Simulation summary

| formula | system | method | remark | result |
|---|---|---|---|---|
| the gas-phase reaction Co(MeCp)2 + H2 → Co(MeCp)H + MeCpH | - | PBE0-D3(BJ) | a ground state's spin is unsure | magnitude of the transition state's imaginary frequency 1122 cm-1; H-H distance in the transition state (breaking bond) 1.209 Å; Co-C distance in the transition state (breaking bond) 2.557 Å; C-H distance in the transition state (forming bond) 1.391 Å; Co-H distance in the transition state (forming bond) 1.512 Å |
| gas-phase reaction SiMe3(OMe) + HF → SiMe2F(OMe) + CH4 | - | PBE0-D3(BJ) | - | magnitude of the transition state's imaginary frequency 827 cm-1; F-H distance in the transition state (breaking bond) 1.231 Å; Si-C distance in the transition state (breaking bond) 2.157 Å; C-H distance in the transition state (forming bond) 1.294 Å; Si-F distance in the transition state (forming bond) 2.044 Å |
| the gas-phase reaction Ta(NEtMe)5 + H2S → Ta(NEtMe)4(SH) + HNEtMe | - | PBE0-D3(BJ) | - | magnitude of the transition state's imaginary frequency 560 cm-1; S-H distance in the transition state (breaking bond) 1.503 Å; Ta-N distance in the transition state (breaking bond) 2.170 Å; N-H distance in the transition state (forming bond) 1.536 Å; Ta-S distance in the transition state (forming bond) 3.087 Å |
| gas-phase reaction AlH2Br → AlH + HBr | - | PBE0-D3(BJ) | - | magnitude of the transition state's imaginary frequency 467 cm-1; Al-H distance in the transition state (breaking bond) 1.764 Å; Al-Br distance in the transition state (breaking bond) 2.817 Å; Br-H distance in the transition state (forming bond) 1.682 Å |
| gas-phase reaction La(NEtMe)3 → LaH(NEtMe)2 + MeN=CHMe | - | PBE0-D3(BJ) | - | magnitude of the transition state's imaginary frequency 145 cm-1; C-H distance in the transition state (breaking bond) 2.331 Å; La-N distance in the transition state (breaking bond) 2.583 Å; La-H distance in the transition state (forming bond) 2.211 Å |
| gas-phase reaction cyclo[C(CH2CH3)(SiI3)CHCHCHCH] → cyclo[C(CHCH3)CHCHCHCH] + SiHI3 | - | PBE0-D3(BJ) | - | magnitude of the transition state's imaginary frequency 306 cm-1; C-H distance in the transition state (breaking bond) 1.832 Å; Si-C distance in the transition state (breaking bond) 2.381 Å; Si-H distance in the transition state (forming bond) 1.518 Å |
| gas-phase reaction Ga(NEt2)3 + HF → GaF(NEt2)2 + HNEt2 | - | PBE0-D3(BJ) | - | magnitude of the transition state's imaginary frequency 111 cm-1; F-H distance in the transition state (breaking bond) 1.042 Å; Ga-N distance in the transition state (breaking bond) 1.904 Å; N-H distance in the transition state (forming bond) 1.428 Å; Ga-F distance in the transition state (forming bond) 2.577 Å |
| gas-phase reaction Te(OiPr)2 + H2O → Te(OH)(OiPr) + iPrOH | - | PBE0-D3(BJ) | - | magnitude of the transition state's imaginary frequency 183 cm-1; O-H distance in the transition state (breaking bond) 1.441 Å; Te-O distance in the transition state (breaking bond) 2.189 Å; O-H distance in the transition state (forming bond) 1.050 Å; Te-O distance in the transition state (forming bond) 2.218 Å |
| gas-phase reaction Mg(NMe2)2 → MgH(NMe2) + MeN=CH2 | - | PBE0-D3(BJ) | - | magnitude of the transition state's imaginary frequency 453 cm-1; C-H distance in the transition state (breaking bond) 1.854 Å; Mg-N distance in the transition state (breaking bond) 2.101 Å; Mg-H distance in the transition state (forming bond) 1.812 Å |
| gas-phase reaction Bi(NiPr2)3 → BiH(NiPr2)2 + iPrN=CMe2 | - | PBE0-D3(BJ) | - | magnitude of the transition state's imaginary frequency 563 cm-1; C-H distance in the transition state (breaking bond) 1.322 Å; Bi-N distance in the transition state (breaking bond) 2.597 Å; Bi-H distance in the transition state (forming bond) 2.030 Å |
| gas-phase reaction SnMe3(NHiPr) → SnMe3(NH2) + propene | - | PBE0-D3(BJ) | - | magnitude of the transition state's imaginary frequency 1020 cm-1; C-H distance in the transition state (breaking bond) 1.722 Å; N-C distance in the transition state (breaking bond) 1.556 Å; N-H distance in the transition state (forming bond) 1.144 Å |
| the gas-phase reaction IrF3 + H2 → IrHF2 + HF | - | PBE0-D3(BJ) | - | magnitude of the transition state's imaginary frequency 1173 cm-1; H-H distance in the transition state (breaking bond) 1.060 Å; Ir-F distance in the transition state (breaking bond) 2.009 Å; F-H distance in the transition state (forming bond) 1.199 Å; Ir-H distance in the transition state (forming bond) 1.710 Å |
| the gas-phase reaction YMe3 + H2O → YMe2(OH) + CH4 | - | PBE0-D3(BJ) | - | magnitude of the transition state's imaginary frequency 298 cm-1; O-H distance in the transition state (breaking bond) 1.078 Å; Y-C distance in the transition state (breaking bond) 2.443 Å; C-H distance in the transition state (forming bond) 1.685 Å; Y-O distance in the transition state (forming bond) 2.275 Å |
| gas-phase reaction SnEt4 + HF → SnEt3F + C2H6 | - | PBE0-D3(BJ) | - | magnitude of the transition state's imaginary frequency 1016 cm-1; F-H distance in the transition state (breaking bond) 1.221 Å; Sn-C distance in the transition state (breaking bond) 2.463 Å; C-H distance in the transition state (forming bond) 1.332 Å; Sn-F distance in the transition state (forming bond) 2.364 Å |
| gas-phase reaction Mo(acac)3 → Mo(acac)2(CH3) + CH3C(O)CHCO | acac: acetylacetonate | PBE0-D3(BJ) | a bond opens before this saddle, over an unknown barrier | magnitude of the transition state's imaginary frequency 128 cm-1; C-C distance in the transition state (breaking bond) 2.33 Å; Mo-O distance in the transition state (breaking bond) 2.062 Å; Mo-C distance in the transition state (forming bond) 2.241 Å |
| the gas-phase reaction TiCp(NMe2)3 + SiH4 → TiCpH(NMe2)2 + SiH3(NMe2) | - | PBE0-D3(BJ) | - | magnitude of the transition state's imaginary frequency 247 cm-1; Si-H distance in the transition state (breaking bond) 1.607 Å; Ti-N distance in the transition state (breaking bond) 2.249 Å; Ti-H distance in the transition state (forming bond) 1.874 Å; N-Si distance in the transition state (forming bond) 1.922 Å |
| gas-phase reaction Cu(NEt2) → CuH + EtN=CHMe | - | PBE0-D3(BJ) | - | magnitude of the transition state's imaginary frequency 975 cm-1; C-H distance in the transition state (breaking bond) 1.505 Å; Cu-N distance in the transition state (breaking bond) 1.970 Å; Cu-H distance in the transition state (forming bond) 1.631 Å |
| gas-phase reaction TiF4 + H2 → TiHF3 + HF | - | PBE0-D3(BJ) | - | magnitude of the transition state's imaginary frequency 524 cm-1; H-H distance in the transition state (breaking bond) 1.124 Å; Ti-F distance in the transition state (breaking bond) 2.088 Å; F-H distance in the transition state (forming bond) 1.074 Å; Ti-H distance in the transition state (forming bond) 1.815 Å |
| gas-phase reaction Ti(NMe2)4 + H2S → Ti(NMe2)3(SH) + HNMe2 | - | PBE0-D3(BJ) | - | magnitude of the transition state's imaginary frequency 780 cm-1; S-H distance in the transition state (breaking bond) 1.600 Å; Ti-N distance in the transition state (breaking bond) 2.036 Å; N-H distance in the transition state (forming bond) 1.346 Å; Ti-S distance in the transition state (forming bond) 3.824 Å |
| gas-phase reaction S(NEtMe)2 → SH(NEtMe) + MeN=CHMe | - | PBE0-D3(BJ) | - | magnitude of the transition state's imaginary frequency 506 cm-1; C-H distance in the transition state (breaking bond) 2.444 Å; S-N distance in the transition state (breaking bond) 1.690 Å; S-H distance in the transition state (forming bond) 1.343 Å |
| gas-phase reaction MoO2Br2 + NH3 → MoO2Br(NH2) + HBr | - | PBE0-D3(BJ) | - | magnitude of the transition state's imaginary frequency 603 cm-1; N-H distance in the transition state (breaking bond) 1.328 Å; Mo-Br distance in the transition state (breaking bond) 3.617 Å; Br-H distance in the transition state (forming bond) 1.649 Å; Mo-N distance in the transition state (forming bond) 2.036 Å |
| gas-phase reaction Be(OtBu)2 → Be(OH)(OtBu) + Me2C=CH2 | - | PBE0-D3(BJ) | - | magnitude of the transition state's imaginary frequency 1691 cm-1; C-H distance in the transition state (breaking bond) 1.289 Å; O-C distance in the transition state (breaking bond) 2.058 Å; O-H distance in the transition state (forming bond) 1.357 Å |
| gas-phase reaction Hf(NMe2)(OMe)3 → HfH(OMe)3 + MeN=CH2 | - | PBE0-D3(BJ) | - | magnitude of the transition state's imaginary frequency 210 cm-1; C-H distance in the transition state (breaking bond) 1.911 Å; Hf-N distance in the transition state (breaking bond) 2.388 Å; Hf-H distance in the transition state (forming bond) 1.936 Å |
| gas-phase reaction ZnH(NHtBu) → Zn + tBuNH2 | - | PBE0-D3(BJ) | - | magnitude of the transition state's imaginary frequency 1068 cm-1; Zn-H distance in the transition state (breaking bond) 1.634 Å; Zn-N distance in the transition state (breaking bond) 1.998 Å; N-H distance in the transition state (forming bond) 1.806 Å |
| the gas-phase reaction GaH2(OiPr) → GaH3 + Me2CO | - | PBE0-D3(BJ) | - | magnitude of the transition state's imaginary frequency 551 cm-1; C-H distance in the transition state (breaking bond) 1.775 Å; Ga-O distance in the transition state (breaking bond) 2.022 Å; Ga-H distance in the transition state (forming bond) 1.657 Å |
| gas-phase reaction Al(CH3CH(CH2)CH3)2I → AlH(CH3CH(CH2)CH3)I + CH3C(CH2)CH3 | - | PBE0-D3(BJ) | - | magnitude of the transition state's imaginary frequency 628 cm-1; C-H distance in the transition state (breaking bond) 1.737 Å; Al-C distance in the transition state (breaking bond) 2.079 Å; Al-H distance in the transition state (forming bond) 1.658 Å |
| the gas-phase reaction Co(acac)(CO)2 + H2 → CoH(CO)2 + Hacac | acac: acetylacetonato | PBE0-D3(BJ) | a ground state's spin is unsure | magnitude of the transition state's imaginary frequency 955 cm-1; H-H distance in the transition state (breaking bond) 1.010 Å; Co-O distance in the transition state (breaking bond) 3.091 Å; O-H distance in the transition state (forming bond) 1.241 Å; Co-H distance in the transition state (forming bond) 1.644 Å |
| gas-phase reaction Pt(MeCp)(CH3)3 → Pt(MeCp)(CH3) + C2H6 | - | PBE0-D3(BJ) | - | magnitude of the transition state's imaginary frequency 561 cm-1; shortest Pt-C distance in the transition state (breaking bond) 2.192 Å; longest Pt-C distance in the transition state (breaking bond) 2.238 Å; C-C distance in the transition state (forming bond) 1.862 Å |
| gas-phase reaction W(NEt2)6 + H2O → W(NEt2)5(OH) + HNEt2 | - | PBE0-D3(BJ) | - | magnitude of the transition state's imaginary frequency 188 cm-1; O-H distance in the transition state (breaking bond) 1.489 Å; W-N distance in the transition state (breaking bond) 2.543 Å; N-H distance in the transition state (forming bond) 1.061 Å; W-O distance in the transition state (forming bond) 2.676 Å |
| gas-phase reaction MoBr5 + NH3 → MoBr4(NH2) + HBr | - | PBE0-D3(BJ) | - | magnitude of the transition state's imaginary frequency 297 cm-1; N-H distance in the transition state (breaking bond) 1.211 Å; Mo-Br distance in the transition state (breaking bond) 3.792 Å; Br-H distance in the transition state (forming bond) 1.748 Å; Mo-N distance in the transition state (forming bond) 2.057 Å |
| gas-phase reaction Zn(OiPr)2 + HF → ZnF(OiPr) + iPrOH | - | PBE0-D3(BJ) | - | magnitude of the transition state's imaginary frequency 351 cm-1; F-H distance in the transition state (breaking bond) 1.112 Å; Zn-O distance in the transition state (breaking bond) 1.869 Å; O-H distance in the transition state (forming bond) 1.247 Å; Zn-F distance in the transition state (forming bond) 2.153 Å |
| gas-phase reaction P(OEt)3 → PH(OEt)2 + MeCHO | - | PBE0-D3(BJ) | - | magnitude of the transition state's imaginary frequency 394 cm-1; C-H distance in the transition state (breaking bond) 1.280 Å; P-O distance in the transition state (breaking bond) 2.083 Å; P-H distance in the transition state (forming bond) 1.708 Å |